Task: estimate the r2SCAN meta-GGA result for tetragonal dysprosium cobalt silicide DyCoSi3 (I4mm, tetragonal).
Answer: crystal density 6.60 g/cc, energy relative to competing phases -3 meV atom⁻¹ and electronic DOS g(EF) 0.29 per eV per atom

Q: What does r²SCAN+rVV10 give for Rh2Pb3 (P-3m1)?
A: The crystal density is 12.71 g/cc, the cohesive energy is 4.23 eV/atom and the electronic DOS g(EF) is 0.577 per eV per atom.

Task: estimate the r²SCAN+rVV10 result for tetragonal Rb5H4Cl (P4/m, tetragonal).
Answer: crystal density 3.22 g/cc, energy relative to competing phases 32 meV atom⁻¹ and cohesive energy 2.13 eV/atom

Q: What does r2SCAN meta-GGA give for Heusler Co2HfSn (Fm-3m, cubic)?
A: The crystal density is 11.45 g/cc, the energy relative to competing phases is -61 meV atom⁻¹, the cohesive energy is 5.16 eV/atom and the electronic DOS g(EF) is 0.18 per eV per atom.
Experiment gives Co2HfSn (Fm-3m) a density of 11.56 g/cm³ (AlCu2Mn type, X-ray density).

Q: What does r²SCAN+rVV10 give for monoclinic HfSeS (P2/m, monoclinic)?
A: The crystal density is 5.10 g/cc, the energy relative to competing phases is 71 meV atom⁻¹ and the cohesive energy is 5.76 eV/atom.

Q: What does r2SCAN meta-GGA give for Ba2PdAu (Amm2)?
A: The crystal density is 7.44 g/cc, the energy relative to competing phases is -9 meV atom⁻¹, the cohesive energy is 3.59 eV/atom and the electronic DOS g(EF) is 0.56 per eV per atom.

Q: What does r2SCAN meta-GGA give for trigonal lithium yttrium copper phosphide LiYCu2P2 (P-3m1, trigonal)?
A: The crystal density is 5.27 g/cc, the energy relative to competing phases is -29 meV atom⁻¹, the cohesive energy is 4.28 eV/atom and the electronic DOS g(EF) is 0.05 per eV per atom.

Task: estimate the r2SCAN meta-GGA result for ScNi3Ru3P4 (P-6).
Answer: crystal density 7.71 g/cc, cohesive energy 5.38 eV/atom and electronic DOS g(EF) 0.501 per eV per atom

Q: What does r²SCAN+rVV10 give for WMoO6 (P21/m) (no spin)?
A: The crystal density is 5.79 g/cc, the cohesive energy is 6.06 eV/atom and the electronic DOS g(EF) is 0.106 per eV per atom.

Task: estimate the r2SCAN meta-GGA result for CaRu6P4 (P-6m2).
Answer: crystal density 8.36 g/cc, energy relative to competing phases 22 meV atom⁻¹, cohesive energy 5.57 eV/atom and electronic DOS g(EF) 0.40 per eV per atom

Q: What does DFT (PBE) give for OsRh3 (P4/mmm)?
A: The crystal density is 14.69 g/cc, the energy relative to competing phases is 24 meV atom⁻¹, the cohesive energy is 6.37 eV/atom and the electronic DOS g(EF) is 1.27 per eV per atom.

Q: What does r2SCAN meta-GGA give for cubic barium platinum phosphide BaPtP (P2_13, cubic)?
A: The crystal density is 8.51 g/cc, the energy relative to competing phases is -142 meV atom⁻¹, the cohesive energy is 4.96 eV/atom and the electronic DOS g(EF) is 0.31 per eV per atom.